First-principles data

ωB97M-V without VV10//ωB97X-D3(BJ) predicts that gaseous GeF4 (name: germanium tetrafluoride) (remark: not checked against measurements) has a mean static electronic polarisability of 4.10 Å³.
harmonic transition-state theory on rev-vdW-DF2 predicts that the reaction Ru(dmbd)(CO)3* → Ru(dmbd)(CO)2* + CO* on Ru(0001) (dmbd: 2,3-dimethylbutadiene) (remark: this method missed its lab check on barriers) has a log10 of the backward rate constant in site⁻¹ s⁻¹ at 300 °C and unit coverages of 6.1 and a reactive sticking coefficient at 300 °C (log10) of 0.0.
ωB97M-V//r2SCAN+rVV10 predicts that the etch step *HfCl + HCl(g) → *HfCl-Cl + H (on 1 O) (HCl splitting its H-Cl bond; once the site has reacted with 1 HCl) on uncovered monoclinic HfO2 (-111) (1.31 nm² cell) (remark: not checked against measurements; a higher saddle may lie on the way; a lower path may exist; the saddle covers only a later part of the step) has an activation energy referenced to the starting configuration of the path of 0.32 eV and a TS energy relative to separated reactants of -0.81 eV.
harmonic transition-state theory on RPBE//rev-vdW-DF2 predicts that the reaction Mo((CH3)3CN)2(CH3NCH2)(N(CH3)2)* → Mo((CH3)3CN)2(N(CH3)2)* + CH3NCH2* on Si-terminated tetragonal MoSi2(112) has a log10(kf/s⁻¹) at 200 °C of 7.0, a log10(kf/s⁻¹) at 300 °C of 8.1, a log10(kf/s⁻¹) at 400 °C of 8.8 and a log10 of the backward rate constant in site⁻¹ s⁻¹ at 300 °C and unit coverages of -1.9.